Calculated properties

NV (charge state −1) in zinc-blende SiC with isotope fractions of 1.1% C-13 and 4.7% Si-29 / VASP (PBE) and PyCCE / contact coupling a of ¹³C at C1: 41.5 MHz / nuclear memories per centre: 0.548 / Ramsey time T2*: 2.29 µs
NV⁻ colour centre in diamond strained by (+2, −2, 0)% with one back-position Si atom, 2.4% carbon-13 and 4.7% silicon-29 / VASP (PBE) and PyCCE / contact coupling a of ¹³C at C1: 93.1 MHz / nuclear memories per centre: 0.727 / Ramsey time T2*: 1.27 µs / Hahn-echo time T2: 0.417 ms